Relaxed structures from a DFT study of C on Si's site at the C core of the Frank partial of vacancy type in SiC (P63mc)

They can include metastable forms and reference structures, such as a clean host or a free molecule. Learned potentials proposed many of the starting structures, and made any amorphous part.

The defect in the dipole's cell (C361Si359, charge +2), relaxed in r2SCAN:
720
Lattice="15.9459 -19.0004 0.0069 16.0182 19.0004 0.1043 0 0 12.3107" pbc="T T T"
Si 19.473 -8.436 0.047
C 14.193 -6.475 0.048
Si 10.654 -5.571 0.031
C 21.252 -9.001 0.051
C 19.481 -6.548 0.068
Si 15.984 -5.929 0.065
Si 21.237 -5.868 0.072
C 16.029 -4.057 0.099
C 21.253 -4.002 0.091
C 10.689 -3.696 0.103
Si 17.798 -3.439 0.105
Si 12.497 -3.298 0.078
C 17.871 -1.565 0.145
C 12.499 -1.411 0.103
Si 21.362 -0.914 0.147
C 9.037 2.853 0.128
Si 21.254 3.992 0.144
Si 16.045 4.06 0.149
C 10.695 5.604 0.116
Si 7.113 5.744 0.069
C 16.012 5.929 0.121
C 21.278 5.853 0.105
Si 12.466 6.379 0.118
Si 17.775 6.573 0.113
C 7.127 7.647 0.065
C 12.469 8.25 0.096
C 17.768 8.463 0.089
Si 10.661 8.681 0.086
Si 15.992 9.078 0.09
C 10.662 10.559 0.064
Si 16.14 -0.931 0.154
C 16.138 0.931 0.186
Si 14.417 1.557 0.2
Si 19.548 1.552 0.218
C 14.303 3.407 0.157
C 19.496 3.422 0.153
Si 10.757 3.767 0.154
C 11.117 0.691 0.275
C 21.28 0.916 0.301
Si 9.349 1.058 0.316
Si 6.328 0.243 1.248
C 25.259 0.461 1.344
C 7.965 -3.339 1.407
C 2.621 -2.904 1.446
Si 4.443 -2.318 1.423
C 4.487 -0.361 1.356
Si 0.783 0.325 1.429
C 16.782 -16.752 1.472
C 18.616 -14.201 1.523
C 13.232 -14.034 1.501
Si 15.029 -13.485 1.514
C 15.04 -11.565 1.543
C 9.731 -11.093 1.518
Si 13.285 -10.818 1.536
C 7.943 -8.383 1.501
Si 11.513 -8.142 1.541
C 6.153 -5.683 1.48
Si 7.955 -5.238 1.463
Si 24.23 -1.104 1.536
C 30.892 -0.305 1.539
Si 27.186 0.533 1.478
C 6.361 2.283 1.487
Si 2.658 2.88 1.474
Si 20.401 -13.518 1.551
C 20.4 -11.592 1.575
Si 18.605 -10.995 1.562
C 18.597 -9.096 1.58
C 13.263 -8.922 1.553
C 23.924 -8.753 1.6
Si 16.829 -8.455 1.575
Si 22.118 -8.308 1.595
C 16.843 -6.564 1.599
C 22.118 -6.441 1.607
C 11.517 -6.254 1.561
Si 18.612 -5.938 1.61
Si 13.331 -5.809 1.577
Si 23.866 -5.713 1.598
C 18.646 -4.065 1.637
C 13.376 -3.934 1.608
C 23.844 -3.893 1.595
Si 15.174 -3.411 1.633
Si 20.399 -3.406 1.638
Si 9.77 -2.99 1.633
Si 25.497 -2.978 1.59
C 29.108 -2.934 1.566
C 27.366 2.523 1.562
Si 29.186 3.029 1.576
Si 8.041 3.304 1.638
Si 23.88 3.803 1.575
C 8.032 5.204 1.615
C 23.934 5.65 1.588
Si 25.755 6.007 1.601
Si 9.779 6.098 1.647
Si 20.418 6.51 1.641
C 9.797 7.975 1.627
Si 7.981 8.372 1.605
C 15.122 8.418 1.633
C 20.418 8.393 1.62
Si 23.994 8.725 1.608
Si 13.331 8.943 1.63
Si 18.655 9.076 1.623
C 13.318 10.839 1.607
C 18.639 10.974 1.604
Si 11.51 11.297 1.601
Si 22.196 11.409 1.604
Si 16.855 11.631 1.603
C 11.494 13.211 1.588
C 16.837 13.554 1.582
Si 13.215 14.087 1.58
Si 18.631 14.168 1.577
Si 14.967 16.754 1.555
C 15.23 -1.546 1.661
C 20.49 -1.545 1.679
Si 13.502 -0.896 1.686
Si 18.735 -0.937 1.687
C 13.588 0.93 1.748
C 18.702 0.928 1.746
Si 16.971 1.565 1.727
C 11.673 3.267 1.682
C 16.9 3.439 1.691
C 22.095 3.361 1.687
Si 13.416 3.978 1.688
Si 18.649 4.058 1.687
C 13.368 5.827 1.66
C 18.643 5.932 1.656
Si 15.128 6.533 1.656
Si 11.856 1.455 1.796
Si 22.172 1.515 1.879
C 9.7 -1.204 2.099
C 8.655 -0.271 2.357
C 7.194 -0.608 2.666
Si 24.481 1.277 2.83
Si 7.125 -2.565 2.915
Si 3.551 0.305 2.929
C 14.04 -16.69 3.006
Si 15.869 -16.095 3.016
C 15.912 -14.17 3.049
Si 12.381 -13.293 3.044
Si 8.845 -7.851 3.041
C 8.828 -5.948 3.019
Si 5.292 -4.971 3.011
C 5.31 -3.033 2.976
C 1.715 -0.327 2.959
C 28.059 -0.269 3.04
C 3.587 2.235 3.005
Si 5.397 2.911 3.034
Si 17.708 -13.553 3.065
C 17.715 -11.635 3.094
C 12.383 -11.377 3.07
Si 15.939 -10.965 3.087
Si 21.263 -10.887 3.122
Si 10.637 -10.565 3.061
C 15.932 -9.066 3.106
C 21.252 -9.001 3.128
C 10.599 -8.67 3.071
Si 14.175 -8.355 3.095
Si 19.473 -8.436 3.125
Si 24.798 -8.044 3.14
C 14.188 -6.467 3.115
C 19.481 -6.548 3.145
C 24.799 -6.174 3.137
Si 15.98 -5.924 3.137
Si 21.237 -5.868 3.149
Si 10.653 -5.568 3.098
Si 26.52 -5.27 3.133
Si 22.992 -3.318 3.133
C 26.493 -3.34 3.126
Si 28.156 -2.334 3.1
C 23.156 -1.422 3.107
Si 29.957 0.357 3.074
C 24.699 3.096 3.093
Si 26.544 3.328 3.111
C 5.383 4.867 3.082
C 26.602 5.252 3.136
Si 7.115 5.743 3.144
Si 23.076 6.331 3.138
C 7.127 7.646 3.141
C 23.076 8.207 3.146
C 10.662 10.558 3.142
C 21.299 10.844 3.145
C 15.972 10.979 3.146
Si 14.173 11.552 3.142
Si 19.53 11.578 3.142
C 14.144 13.492 3.122
C 19.514 13.495 3.122
Si 15.924 14.186 3.118
C 15.899 16.116 3.097
Si 17.718 16.747 3.088
C 16.022 -4.051 3.168
C 21.253 -4.002 3.168
C 10.697 -3.693 3.153
Si 17.792 -3.437 3.178
Si 12.535 -3.327 3.171
C 17.857 -1.563 3.212
C 12.672 -1.498 3.241
Si 16.117 -0.933 3.217
Si 21.362 -0.914 3.223
C 8.988 2.886 3.207
C 14.294 3.408 3.235
C 19.495 3.422 3.23
Si 10.743 3.744 3.225
Si 21.253 3.992 3.222
Si 16.039 4.059 3.226
C 10.697 5.593 3.187
C 16.011 5.929 3.198
C 21.277 5.853 3.182
Si 12.464 6.376 3.195
Si 17.774 6.572 3.191
C 12.469 8.249 3.172
C 17.768 8.462 3.167
Si 10.661 8.68 3.163
Si 21.32 8.954 3.156
Si 15.992 9.077 3.167
C 16.129 0.93 3.262
Si 14.404 1.554 3.283
Si 19.547 1.552 3.295
Si 10.985 -0.849 3.351
C 11.032 0.926 3.362
C 21.28 0.916 3.378
Si 9.233 1.086 3.507
Si 6.296 0.221 4.325
C 4.472 -0.366 4.445
C 25.259 0.461 4.421
C 16.781 -16.753 4.55
Si 7.961 -5.238 4.542
C 7.984 -3.328 4.489
C 2.615 -2.907 4.527
Si 4.435 -2.323 4.505
Si 0.781 0.324 4.508
C 18.617 -14.201 4.6
C 13.232 -14.033 4.579
Si 15.029 -13.485 4.592
Si 20.402 -13.518 4.628
C 15.041 -11.565 4.62
C 9.731 -11.093 4.596
Si 18.605 -10.995 4.64
Si 13.285 -10.816 4.612
C 13.265 -8.919 4.629
C 7.943 -8.384 4.58
Si 11.512 -8.142 4.616
C 11.515 -6.254 4.635
C 6.157 -5.68 4.557
C 29.108 -2.934 4.644
Si 24.229 -1.104 4.614
C 30.891 -0.306 4.617
Si 27.186 0.533 4.556
C 6.346 2.276 4.562
C 27.366 2.523 4.64
Si 2.658 2.88 4.552
Si 14.967 16.754 4.633
C 20.401 -11.591 4.653
C 18.596 -9.096 4.657
C 23.924 -8.754 4.678
Si 16.828 -8.454 4.651
Si 22.118 -8.309 4.672
C 16.841 -6.563 4.674
C 22.117 -6.441 4.685
Si 18.61 -5.937 4.685
Si 13.336 -5.826 4.662
Si 23.865 -5.713 4.676
C 18.643 -4.063 4.711
C 13.391 -3.972 4.702
C 23.844 -3.893 4.673
Si 15.181 -3.417 4.716
Si 20.397 -3.406 4.713
Si 9.801 -3.02 4.694
Si 25.497 -2.978 4.668
Si 29.186 3.029 4.654
Si 8.025 3.318 4.722
Si 23.88 3.803 4.653
C 8.028 5.216 4.7
C 23.934 5.65 4.666
C 13.374 5.84 4.738
C 18.642 5.931 4.734
Si 25.755 6.007 4.679
Si 9.781 6.093 4.722
Si 15.13 6.539 4.734
Si 20.417 6.509 4.72
C 9.799 7.972 4.703
Si 7.982 8.37 4.683
C 15.124 8.421 4.711
C 20.417 8.391 4.7
Si 23.994 8.724 4.687
Si 13.331 8.942 4.707
Si 18.655 9.075 4.703
C 13.318 10.839 4.685
C 18.638 10.973 4.686
Si 11.509 11.297 4.679
Si 22.197 11.409 4.681
Si 16.854 11.63 4.682
C 11.494 13.211 4.666
C 16.835 13.552 4.662
Si 13.214 14.087 4.658
Si 18.628 14.166 4.656
C 15.272 -1.551 4.76
C 20.487 -1.545 4.752
Si 13.554 -0.912 4.785
Si 18.73 -0.937 4.758
C 13.566 0.926 4.823
C 18.7 0.927 4.821
Si 16.968 1.563 4.8
C 11.682 3.32 4.781
C 16.897 3.438 4.767
C 22.095 3.361 4.765
Si 13.418 3.995 4.77
Si 18.647 4.057 4.764
C 9.918 -1.181 4.941
Si 11.836 1.514 4.883
Si 22.172 1.515 4.956
C 8.768 -0.135 5.185
C 7.302 -0.575 5.678
Si 24.481 1.277 5.907
Si 7.166 -2.529 5.983
C 1.711 -0.326 6.04
Si 3.546 0.305 6.01
C 14.04 -16.69 6.084
Si 15.87 -16.095 6.094
C 15.913 -14.17 6.126
Si 17.709 -13.554 6.142
Si 12.382 -13.293 6.122
C 12.384 -11.376 6.147
Si 10.637 -10.565 6.138
C 10.6 -8.669 6.15
Si 8.846 -7.85 6.119
C 8.831 -5.946 6.099
Si 5.305 -4.956 6.088
C 5.337 -3.008 6.052
C 28.059 -0.269 6.118
C 3.583 2.236 6.084
Si 5.393 2.91 6.111
C 17.716 -11.636 6.172
Si 15.941 -10.966 6.164
Si 21.262 -10.886 6.2
C 15.934 -9.069 6.184
C 21.251 -9 6.206
Si 14.178 -8.362 6.175
Si 19.472 -8.435 6.202
Si 24.797 -8.044 6.218
C 14.194 -6.481 6.198
C 19.479 -6.547 6.222
C 24.799 -6.174 6.214
Si 15.983 -5.929 6.217
Si 21.235 -5.868 6.226
Si 10.658 -5.572 6.177
Si 26.52 -5.27 6.211
C 16.03 -4.057 6.248
C 21.251 -4.001 6.245
C 10.705 -3.701 6.232
Si 12.549 -3.34 6.25
Si 22.991 -3.318 6.21
C 26.492 -3.34 6.204
Si 28.156 -2.334 6.178
C 23.154 -1.422 6.184
Si 29.957 0.357 6.153
C 24.7 3.096 6.171
Si 26.545 3.328 6.189
C 5.383 4.867 6.16
C 26.602 5.253 6.214
Si 7.114 5.747 6.226
Si 23.076 6.332 6.217
C 7.127 7.649 6.222
C 23.077 8.208 6.225
C 17.768 8.463 6.247
Si 10.661 8.68 6.241
Si 21.321 8.955 6.235
Si 15.992 9.079 6.246
C 10.662 10.558 6.22
C 21.302 10.847 6.224
C 15.972 10.98 6.225
Si 14.173 11.552 6.22
Si 19.534 11.583 6.22
C 14.144 13.492 6.201
C 19.523 13.504 6.199
Si 15.924 14.186 6.197
C 15.899 16.116 6.177
Si 17.718 16.748 6.168
Si 17.798 -3.438 6.257
C 17.875 -1.565 6.295
C 12.693 -1.51 6.329
Si 16.143 -0.934 6.299
Si 21.359 -0.914 6.3
C 16.13 0.93 6.338
Si 14.402 1.555 6.35
C 8.99 2.863 6.279
C 14.297 3.41 6.312
C 19.495 3.421 6.307
Si 10.738 3.753 6.309
Si 21.253 3.991 6.299
Si 16.04 4.059 6.303
C 10.691 5.602 6.272
C 16.012 5.929 6.276
C 21.277 5.853 6.261
Si 12.463 6.378 6.273
Si 17.774 6.572 6.269
C 12.469 8.251 6.251
Si 10.995 -0.872 6.422
C 11.045 0.914 6.448
Si 19.547 1.551 6.371
C 21.279 0.915 6.455
Si 9.232 1.039 6.568
Si 6.327 0.25 7.397
C 4.49 -0.356 7.513
C 25.259 0.461 7.499
C 16.782 -16.752 7.629
C 6.164 -5.671 7.634
Si 7.967 -5.227 7.619
C 7.997 -3.314 7.568
C 2.627 -2.901 7.604
Si 4.451 -2.309 7.581
Si 0.782 0.325 7.587
Si 27.185 0.533 7.633
C 6.349 2.284 7.641
Si 2.658 2.88 7.631
C 18.617 -14.201 7.679
C 13.232 -14.033 7.656
Si 15.029 -13.485 7.669
Si 20.402 -13.519 7.706
C 15.041 -11.565 7.698
C 20.401 -11.592 7.731
C 9.731 -11.091 7.674
Si 18.605 -10.996 7.718
Si 13.285 -10.817 7.691
C 18.597 -9.096 7.735
C 13.265 -8.921 7.709
Si 16.828 -8.456 7.73
C 7.945 -8.379 7.659
Si 22.117 -8.308 7.75
Si 11.514 -8.143 7.696
C 11.52 -6.254 7.716
Si 13.342 -5.833 7.741
C 23.843 -3.893 7.75
Si 25.496 -2.978 7.745
C 29.108 -2.934 7.722
Si 24.228 -1.104 7.691
C 30.891 -0.305 7.696
C 27.366 2.524 7.718
Si 29.186 3.029 7.731
Si 23.88 3.803 7.731
C 23.934 5.651 7.743
C 11.494 13.211 7.743
C 16.84 13.556 7.74
Si 13.214 14.087 7.736
Si 18.635 14.172 7.734
Si 14.967 16.755 7.712
C 23.924 -8.753 7.756
C 16.841 -6.564 7.754
C 22.116 -6.441 7.762
Si 18.61 -5.938 7.765
Si 23.865 -5.713 7.753
C 18.644 -4.064 7.792
C 13.403 -3.981 7.78
Si 15.191 -3.421 7.794
Si 20.398 -3.406 7.793
Si 9.812 -3.023 7.777
C 15.291 -1.555 7.839
C 20.491 -1.545 7.834
Si 13.579 -0.913 7.848
Si 18.736 -0.938 7.841
Si 8.034 3.307 7.792
C 16.899 3.438 7.845
C 22.095 3.36 7.842
Si 13.42 3.996 7.846
Si 18.649 4.057 7.842
C 8.031 5.209 7.779
C 13.374 5.84 7.816
C 18.643 5.932 7.811
Si 25.755 6.008 7.757
Si 9.779 6.096 7.803
Si 15.131 6.539 7.811
Si 20.418 6.51 7.798
C 9.798 7.975 7.785
Si 7.982 8.372 7.763
C 15.123 8.422 7.789
C 20.418 8.394 7.779
Si 23.995 8.727 7.765
Si 13.33 8.943 7.785
Si 18.656 9.078 7.781
C 13.318 10.839 7.763
C 18.641 10.977 7.764
Si 11.509 11.297 7.756
Si 22.201 11.415 7.759
Si 16.856 11.633 7.76
C 13.58 0.926 7.901
C 18.702 0.926 7.899
Si 11.849 1.51 7.948
Si 16.972 1.563 7.875
C 11.684 3.317 7.863
C 9.937 -1.184 8.013
Si 22.172 1.515 8.033
C 8.777 -0.082 8.224
C 7.3 -0.546 8.765
Si 24.481 1.277 8.985
C 5.353 -2.996 9.13
Si 7.184 -2.5 9.06
C 1.721 -0.323 9.117
Si 3.562 0.308 9.086
C 14.04 -16.689 9.162
Si 15.87 -16.095 9.172
C 15.912 -14.17 9.204
Si 17.709 -13.554 9.22
Si 12.381 -13.293 9.2
C 17.716 -11.636 9.249
C 12.384 -11.377 9.226
Si 15.94 -10.966 9.242
Si 10.637 -10.564 9.217
C 10.601 -8.667 9.228
Si 8.849 -7.844 9.197
C 8.839 -5.934 9.176
Si 5.314 -4.944 9.165
C 28.059 -0.269 9.195
Si 29.957 0.358 9.23
C 3.588 2.237 9.163
Si 5.399 2.91 9.19
C 24.699 3.095 9.248
C 5.384 4.866 9.24
Si 17.723 16.75 9.244
Si 21.263 -10.888 9.278
C 15.934 -9.069 9.263
C 21.252 -9.001 9.284
Si 14.177 -8.361 9.256
Si 19.472 -8.436 9.28
Si 24.797 -8.043 9.295
C 14.192 -6.478 9.283
C 19.48 -6.548 9.301
C 24.798 -6.173 9.292
Si 15.983 -5.93 9.298
Si 21.236 -5.868 9.304
Si 10.666 -5.568 9.258
Si 26.52 -5.269 9.288
C 16.028 -4.056 9.333
C 21.252 -4.001 9.324
C 10.724 -3.686 9.317
Si 17.798 -3.44 9.339
Si 12.569 -3.345 9.32
Si 22.992 -3.318 9.288
C 26.492 -3.34 9.281
Si 28.156 -2.333 9.255
C 23.156 -1.422 9.262
Si 26.544 3.328 9.267
C 26.602 5.252 9.291
Si 7.115 5.742 9.303
C 21.278 5.853 9.338
Si 23.076 6.332 9.294
Si 12.464 6.378 9.35
Si 17.775 6.573 9.346
C 7.128 7.645 9.301
C 23.077 8.209 9.302
C 12.468 8.251 9.329
C 17.768 8.464 9.324
Si 10.66 8.681 9.319
Si 21.322 8.96 9.313
Si 15.992 9.079 9.323
C 10.662 10.559 9.298
C 21.305 10.854 9.303
C 15.973 10.981 9.302
Si 14.173 11.553 9.297
Si 19.538 11.588 9.298
C 14.146 13.493 9.278
C 19.531 13.511 9.278
Si 15.926 14.188 9.274
C 15.902 16.118 9.253
C 17.875 -1.566 9.379
C 12.728 -1.516 9.392
Si 11.05 -0.881 9.446
Si 16.144 -0.934 9.381
Si 21.362 -0.914 9.38
C 16.138 0.929 9.417
Si 14.417 1.56 9.42
Si 19.548 1.551 9.449
C 9.002 2.853 9.361
C 14.301 3.411 9.389
C 19.496 3.422 9.385
Si 10.741 3.749 9.387
Si 21.254 3.991 9.377
Si 16.044 4.062 9.38
C 10.693 5.598 9.353
C 16.013 5.93 9.353
C 11.069 0.896 9.524
C 21.28 0.915 9.533
Si 9.261 1.028 9.629
Si 6.353 0.237 10.484
C 8.046 -3.257 10.648
C 4.505 -0.356 10.594
C 25.259 0.461 10.577
C 16.782 -16.752 10.706
C 13.232 -14.033 10.734
Si 15.029 -13.485 10.747
C 7.947 -8.379 10.734
C 6.182 -5.651 10.712
Si 7.989 -5.205 10.699
C 2.628 -2.899 10.68
Si 4.453 -2.308 10.657
Si 0.784 0.326 10.663
Si 27.185 0.533 10.711
C 6.36 2.282 10.723
Si 2.659 2.88 10.708
C 18.616 -14.2 10.756
Si 20.401 -13.518 10.784
C 15.041 -11.565 10.776
C 20.4 -11.592 10.809
C 9.731 -11.092 10.752
Si 18.605 -10.996 10.795
Si 13.285 -10.817 10.769
C 18.597 -9.097 10.813
C 13.264 -8.921 10.788
C 23.924 -8.753 10.833
Si 16.829 -8.456 10.808
Si 22.117 -8.308 10.828
Si 11.513 -8.141 10.775
C 16.843 -6.565 10.833
C 22.117 -6.441 10.84
C 11.517 -6.251 10.799
Si 18.612 -5.939 10.843
Si 13.337 -5.823 10.826
Si 23.865 -5.713 10.831
C 23.844 -3.893 10.828
Si 25.497 -2.978 10.823
C 29.108 -2.933 10.799
Si 24.229 -1.104 10.769
C 30.892 -0.305 10.772
C 27.365 2.524 10.795
Si 29.186 3.029 10.809
Si 23.88 3.803 10.808
C 23.934 5.651 10.821
Si 25.755 6.007 10.834
Si 7.981 8.372 10.84
Si 23.995 8.726 10.841
C 13.318 10.839 10.84
C 18.64 10.978 10.839
Si 11.509 11.298 10.834
Si 22.209 11.423 10.836
Si 16.856 11.633 10.837
C 11.494 13.211 10.821
C 16.84 13.556 10.816
Si 13.215 14.088 10.813
Si 18.636 14.173 10.811
Si 14.968 16.755 10.788
C 18.646 -4.065 10.871
C 13.388 -3.962 10.873
Si 15.185 -3.423 10.88
Si 20.399 -3.406 10.871
Si 9.871 -2.998 10.884
C 15.279 -1.557 10.93
C 20.492 -1.545 10.913
Si 13.581 -0.901 10.908
Si 18.737 -0.937 10.922
Si 8.039 3.303 10.863
C 11.686 3.303 10.946
C 16.901 3.439 10.923
C 22.095 3.361 10.92
Si 13.429 3.992 10.926
Si 18.65 4.058 10.92
C 8.033 5.203 10.859
C 13.373 5.836 10.894
C 18.643 5.932 10.889
Si 9.779 6.098 10.879
Si 15.131 6.538 10.888
Si 20.418 6.51 10.875
C 9.797 7.975 10.862
C 15.123 8.421 10.866
C 20.417 8.393 10.854
Si 13.331 8.943 10.863
Si 18.655 9.078 10.857
C 13.6 0.929 10.974
C 18.703 0.927 10.979
Si 11.882 1.504 11.004
Si 16.974 1.565 10.957
Si 22.172 1.515 11.111
C 10.112 -1.127 11.271
C 8.853 -0.122 11.348
C 7.327 -0.567 11.864
Si 7.177 -2.518 12.149
Si 24.481 1.277 12.063
C 14.04 -16.689 12.239
Si 15.87 -16.095 12.249
Si 5.31 -4.95 12.245
C 5.345 -3 12.203
C 11.216 -0.712 12.173
C 1.718 -0.324 12.192
Si 3.558 0.306 12.16
C 3.589 2.236 12.239
C 15.912 -14.17 12.282
Si 17.708 -13.554 12.298
Si 12.381 -13.293 12.277
C 17.715 -11.635 12.327
C 12.383 -11.377 12.303
Si 15.94 -10.966 12.32
Si 10.637 -10.565 12.294
C 15.933 -9.068 12.34
C 10.6 -8.669 12.306
Si 14.176 -8.359 12.333
Si 8.846 -7.849 12.274
C 8.831 -5.944 12.255
Si 28.156 -2.333 12.332
C 23.156 -1.422 12.34
C 28.059 -0.269 12.273
Si 29.957 0.357 12.307
Si 5.4 2.911 12.266
C 24.699 3.095 12.326
Si 26.544 3.328 12.344
C 5.383 4.866 12.317
C 15.901 16.117 12.329
Si 17.721 16.749 12.319
Si 21.262 -10.887 12.355
Si 24.797 -8.043 12.373
C 24.799 -6.174 12.369
Si 26.52 -5.269 12.366
Si 22.993 -3.318 12.366
C 26.493 -3.34 12.359
C 26.602 5.252 12.369
Si 23.076 6.332 12.371
C 23.077 8.209 12.378
Si 21.322 8.958 12.387
C 21.304 10.851 12.373
C 15.972 10.98 12.379
Si 14.173 11.552 12.375
Si 19.536 11.585 12.374
C 14.145 13.493 12.355
C 19.528 13.508 12.353
Si 15.925 14.187 12.351
